DFT results

1. CaF2-type NiSi₂: r2SCAN lattice constant a 5.381 Å; vs observed: a = 5.406 Å (cubic)
2. Li1 Sn1 Sr1 (P6₃/mmc, no. 194): PBEsol lattice constant a 5.063 Å, lattice constant c 14.81 Å
3. In2 S1 Se1 (Pmn2₁, no. 31): PBEsol lattice constant a 4.038 Å, lattice constant b 10.88 Å, lattice constant c 4.438 Å, density 5.803 g/cm³, mean distance to the nearest neighbour 2.581 Å, shortest distance between two atoms 2.514 Å
4. SnGe4Si (P3m1), N substituting for Ge (site 7 of 8), 1 in 24: PBE lattice constant a 4.120 Å, lattice constant c 20.10 Å, mean distance from the doped site to its 4 nearest neighbours 2.143 Å, change in volume per atom -2.362 %
5. C1 Si7 (P-4m2, no. 115), P_Si (site 2 of 4), 1/28 substitution: r2SCAN lattice constant a 3.644 Å, lattice constant c 10.38 Å, mean distance from the doped site to its 4 nearest neighbours 2.295 Å, change in volume per atom -0.767 %
6. HgZn3S4 (Pm), Al substituting for Zn (site 1 of 3), under +2% of biaxial strain in the (010) plane ({11-20} on the underlying hexagonal axes), 8.33% Al: PBEsol lattice constant a 6.490 Å, lattice constant b 3.811 Å, lattice constant c 6.861 Å, mean distance from the doped site to its 4 nearest neighbours 2.316 Å, change in volume per atom 0.690 %
7. Cd1 Hg1 Mg1 Te3 (P3m1, no. 156), Li_Mg, 1/4 substitution: r2SCAN lattice constant a 4.596 Å, lattice constant c 11.29 Å, mean distance from the doped site to its 4 nearest neighbours 2.737 Å, change in volume per atom -1.236 %
8. K1 Lu1 S2 (C2/m, no. 12), Hf_Lu, 25% Hf doping, -1.5% biaxial strain in the (10-10) plane: PBEsol lattice constant a 6.683 Å, lattice constant b 3.850 Å, lattice constant c 7.466 Å, mean distance from the doped site to its 6 nearest neighbours 2.589 Å, change in volume per atom -2.150 %
9. Ga2Ge2O7 (C2/c): PBE lattice constant a 7.384 Å, lattice constant b 8.105 Å, lattice constant c 9.966 Å, density 4.755 g/cm³, mean distance to the nearest neighbour 1.779 Å, β of the conventional cell 111.7 °
10. cubic perovskite YAlO₃: PBE lattice constant a 3.713 Å, density 5.316 g/cm³, mean distance to the nearest neighbour 2.010 Å, mean distance from Y to its 12 nearest neighbours 2.626 Å; vs observed: YAlO3 (Pnma): density 5.37 g/cm³ (298 K, Ce-activated)
11. B6 La1 (Pm-3m, no. 221), Sr_La, 1/8 substitution: r2SCAN lattice constant a 4.156 Å, mean distance from the doped site to its 24 nearest neighbours 3.056 Å, change in volume per atom 0.265 %
12. Ge1 Ni2 Si1 (P2₁/m, no. 11): PBEsol lattice constant a 5.181 Å, lattice constant b 3.412 Å, lattice constant c 5.641 Å, density 7.264 g/cm³, mean distance to the nearest neighbour 2.290 Å, β of the conventional cell 90.08 °
13. Ag1 Li1 O6 Ta2 (R3, no. 146), Mo_Ta (site 1 of 2), 1/8 substitution: PBEsol lattice constant a 5.336 Å, lattice constant c 13.82 Å, mean distance from the doped site to its 6 nearest neighbours 1.952 Å, change in volume per atom -0.451 %
14. In1 La1 Rh2 Sb1 (I4mm, no. 107): PBEsol lattice constant a 4.381 Å, lattice constant c 11.21 Å, density 8.974 g/cm³, mean distance to the nearest neighbour 2.738 Å, shortest distance between two atoms 2.559 Å
15. Ge3 N8 Si3 (Pm, no. 6), C_N (site 5 of 8), x_C = 12.5%: PBE lattice constant a 7.958 Å, lattice constant b 3.054 Å, lattice constant c 7.907 Å, mean distance from the doped site to its 3 nearest neighbours 1.836 Å, change in volume per atom 2.767 %
16. Hf2 N5 Ti2 Zr1 (I4/mmm, no. 139): PBE lattice constant a 3.152 Å, lattice constant c 22.25 Å